DFT results

According to DFT-PBE, In3NPAs [No. 8] (remark: without LO-TO splitting) has a top zone-centre optical mode of 476 cm⁻¹.
According to DFT-PBE, the (110) surface of HgZnO2 [Cmmm] (12.2 Å film) has an average nearest-neighbor distance of 2.033 angstrom, a film thickness measured between the outermost atomic centers of 9.821 angstrom and a separation of the closest pair of atoms of 1.963 angstrom.